DFT results

DFT (r2SCAN) run on Ca2MnPt3Si4 [P-4m2] finished: states at the Fermi level per eV per atom of its element (Ca 3d) = 0.34, states at the Fermi level per eV per atom of its element (Mn 3d) = 0.68, states at the Fermi level per eV per atom of its element (Pt 5d) = 0.26, states at the Fermi level per eV per atom of its element (Si 3p) = 0.42
DFT (r2SCAN) run on BaPdCu2 [R3m] finished: wavelength (dip in reflectance) = 560 nm, reflectance (dip in reflectance) = 45 %